We ran HSE03 on a 2D sheet of molybdenum disulfide (two layers, turned 180°, S over a hollow) and found that its ionisation energy is 5.7 eV. When orthorhombic W₂HfTiO₈ (space group Pmmm, orthorhombic) (1 + 1 superlattice) is calculated with GGA-PBE, the volume is 12 Å^3/atom. We ran PBE0@PBE on hexagonal Cs₂Ca₂Br₃Cl₃ (space group P6̄m2, hexagonal) (1 + 1 superlattice) and found that its theoretical bandgap energy is 6.5 eV. When TiVO4 (space group P-421m) (2 + 2 superlattice) is calculated with PET-OMat-S (machine-learned potential), the volume is 10 Å^3/atom. When monoclinic Ga₂Al₂As₃Sb (space group C2, monoclinic) is calculated with GGA-PBE, the conduction-band effective mass is 0.09 m₀. When a 2D sheet of WSeTe is calculated with optB88-vdW (remark: doubtful), the electron affinity (EA) is 4.2 eV. When orthorhombic Fe₂CoNiB₄ (space group Pmm2, orthorhombic) (1 + 1 superlattice) is calculated with GGA-PBEsol (remark: doubtful: the average over energy may be far from the value at the Fermi level itself, and can even change the other way), the density of states N(E) averaged over approximately EF ± 0.4 eV is 0.509 states/eV per atom and the spin polarisation in the vicinity of the Fermi level is -10.47 %. When orthorhombic MnCoPt₂Pd₂Ni₂ (space group Pmmm, orthorhombic) (1 + 1 superlattice) is calculated with r²SCAN (remark: doubtful: it includes the strain energy of another functional's geometry), the formation energy per atom is -0.2 eV atom⁻¹. We ran PET-MAD-S 1.6 (machine-learned potential) on monoclinic ZrTaGe₂Si₂ (space group P2, monoclinic) (2 + 2 superlattice) and found that its formation energy per atom is -0.4 eV atom⁻¹. When Zr4C2SeS (space group P-3m1) (2 + 2 superlattice) is calculated with r²SCAN (remark: doubtful: differences from other cells or methods may come from unequal k-meshes, smearings or other settings), the mean S–neighbor distance (6 nearest neighbors) is 2.698 Å and the mean Se–neighbor distance (6 nearest neighbors) is 2.788 Å. When monoclinic Ge₄SSeTe₂ (space group Pm, monoclinic) is calculated with rev-vdW-DF2, the lattice parameter a is 4.540 Å, the b is 3.996 Å, the unit-cell edge length c is 11.20 Å, the density ρ is 5.368 g/cm3, the average nearest-neighbor distance ⟨dNN⟩ is 2.628 Å and the lattice angle β of the conventional cell is 90.54 deg. When rhombohedral TaMoW₆ (space group R3̄m, rhombohedral) (2 + 2 superlattice) is calculated with r²SCAN, the density of states N(E) averaged over approximately EF ± 0.4 eV is 0.389 states/eV per atom. When monoclinic Co₂Pd₂Si₃Ge (space group Pm, monoclinic) is calculated with GGA-PBE, the theoretical bandgap energy is 0.0 eV. When a 2D sheet of Bi₂SSe₂ (two layers, parallel, Se over Bi) is calculated with PBE+D3(BJ), the adhesion energy between the two layers is 0.339 J/m2. When monoclinic TaSnSe₄ (space group P2/m, monoclinic) is calculated with GGA-PBE, the density of states N(E) averaged over approximately EF ± 0.4 eV is 0.362 states/eV per atom. We ran GGA-PBEsol on Ta4NbVN6 (space group P-6) (2 + 2 superlattice) and found that its density ρ is 12.12 g/cm3, its average nearest-neighbor distance ⟨dNN⟩ is 2.053 Å, its lattice parameter a is 5.135 Å, its unit-cell edge length c is 11.42 Å, its mean Nb–neighbor distance (6 nearest neighbors) is 2.149 Å and its mean V–neighbor distance (6 nearest neighbors) is 2.098 Å. We ran MACE-MPA-0 (machine-learned potential) on NiPdSi2 (space group P21/m) and found that its G_Hill is 66.46 GPa, its Hill-averaged Young's modulus is 174.9 GPa and its highest phonon frequency at q = 0 for the cell used in the calculation is 352.3 cm⁻¹. We ran revPBE on orthorhombic VGeO₄ (space group Cmmm, orthorhombic) (1 + 1 superlattice) (remark: doubtful) and found that its density of states N(E) averaged over approximately EF ± 0.4 eV is 0.379 states/eV per atom and its spin polarisation in the vicinity of the Fermi level is 89.42 %. We ran GGA-PBEsol on orthorhombic SnGeS₂ (space group Cmc2₁, orthorhombic) and found that its density ρ is 4.784 g/cm3, its average nearest-neighbor distance ⟨dNN⟩ is 2.470 Å, its lattice parameter a is 5.572 Å, its b is 5.655 Å, its unit-cell edge length c is 11.26 Å and its mean S–neighbor distance (6 nearest neighbors) is 2.864 Å. When monoclinic Ga₃AlP₂SbAs (space group Cm, monoclinic) (3 + 3 superlattice) is calculated with r²SCAN, the mean Sb–neighbor distance (4 nearest neighbors) is 2.579 Å and the mean As–neighbor distance (4 nearest neighbors) is 2.461 Å. When cubic Mo₆SiGe (space group F4₁32, cubic) (2 + 2 superlattice) is calculated with DFT-LDA, the volume is 14 Å^3/atom. We ran GGA-PBEsol on monoclinic Pt₂Ni₂GeSi₃ (space group Pm, monoclinic) and found that its mean Pt–neighbor distance (10 nearest neighbors) is 2.634 Å. We ran LAK on trigonal NbWAl₁₀ (space group P312, trigonal) (1 + 1 superlattice) and found that its volume is 16 Å^3/atom. When a 2D sheet of ScSbSeTe₂ (two layers, turned 180°, Te over Sc) is calculated with PBE+D3(BJ), the lattice parameter a is 4.056 Å, the average nearest-neighbor distance ⟨dNN⟩ is 2.875 Å, the thickness t measured between outermost atomic centres is 16.87 Å and the center-to-center interlayer distance is 9.969 Å.